Crystal & Symmetry & Case & experiment & Functional & Result \\
\hline
ordered PbZr0.5Ti0.5O3 & No. 25 & - & - & HSE06 & calculated minimum direct band gap 3.716 eV \\
CuIn & Pm-3m & - & - & PBE & cell volume per atom 17.8 Å³ per atom \\
Al5ScAg6O12 & No. 162 & - & - & PBEsol & electron band mass 0.49 m₀ \\
Hf2CN & No. 166 & -1% biaxial strain in the (0001) plane & - & PET-MAD-S 1.6 (machine-learned potential) & elastic strain energy 3.496 meV/atom; average in-plane stress (tensile positive) -4.705 GPa \\
LuNbSi2 & Pmc21 & on the lattice of ScNbSi2 & - & PBEsol & calculated bandgap energy 0.00 eV \\
ordered Ge1.5Si1.5N4 & No. 6 & +2.25% biaxial strain in the (001) plane & - & PBEsol & electron band mass 0.36 m₀ \\
MoW2S6O3 & No. 65 & at 1 GPa & - & MACE-MPA-0 (machine-learned potential) & cell volume per atom 22.7 Å³ per atom \\
beta-Ni3Sb & - & - & - & LDA & density of states N(E) averaged over approximately E_F ± 0.2 eV 0.683 states/eV per atom; mean Fermi speed 5.062 10⁵ m/s \\
NbTaO5 & No. 11 & +1.2% uniaxial strain along [010] & - & PET-OMat-S (machine-learned potential) & cell volume per atom 14.4 Å³ per atom \\
NiAs-type iron selenide & - & -0.75% biaxial strain in the (0001) plane & unstrained FeSe (NiAs type, P63/mmc): a = 3.61, c = 5.87 Å; unstrained FeSe (hexagonal, P63/mmc): density 6.7 g/cm³ (298 K) & PBE & lattice constant a 3.798 angstrom; length of lattice vector c 5.044 angstrom; theoretical density 7.104 g/cm³; ⟨d_NN⟩ 2.526 angstrom; distance from iron to the closest atom in its first coordination shell 2.522 angstrom; maximum distance from Fe to its first-shell neighbors 2.530 angstrom \\
TlCu2Se2 & No. 139 & - & - & BLYP & density of states N(E) averaged over approximately E_F ± 0.2 eV 0.652 states/eV per atom \\
SrPd2AsP & I4mm & - & - & r2SCAN & cell volume per atom 18.8 Å³ per atom \\